DFT results

[DFT-r2SCAN] Ag2Au7Cu (Pm, #6) (remark: doubtful: the cell and its end members may not have kept one structure): enthalpy of mixing ΔH_mix from the P2/m end members Ag9Cu and Au9Cu = -44.16 meV/atom